Within r²SCAN, GaSn3 in Fm-3m is found to have a theoretical band gap of 0.00 eV.
Within PBE+U, intermetallic GdNiAl₉ in P6₃/mmc is found to have a lattice constant a of 7.531 Å and a lattice constant c of 7.881 Å.
Within SevenNet-l3i5 (machine-learned potential), Ba₂ZrHfO₆ (barium zirconium hafnium oxide) in P4/mmm is found to have a volume of 15.1 Å³/atom.
W2Se3Te in P3m1 (-3% uniaxial strain along [11-20], other dimensions held) was studied in HSE06@PBE, where its theoretical smallest direct gap equals 1.845 eV.
Within PBEsol, intermetallic FeCoNi₂ in Pmm2 ((100) plane strained biaxially by +2.4%, remaining dimensions unchanged) is found to have a theoretical band gap of 0.00 eV.
RuWN₂ (ruthenium tungsten nitride) in R3̄m was studied in PBEsol, where its density of states within about 0.2 eV of the Fermi level equals 0.588 states/eV per atom and its mean Fermi velocity equals 5.499 10⁵ m/s.
Experiment gives CdSe (F-43m) a band gap of 1.7 eV (zincblende, 300 K). Within HSE03, sphalerite-type CdSe is found to have a theoretical smallest direct gap of 1.380 eV.
Within PBE, Cs2MoNaF6 in Fm-3m (-2.4% biaxial strain in the (111) plane) (remark: without LO-TO splitting) is found to have a top optical phonon of 490 cm-1.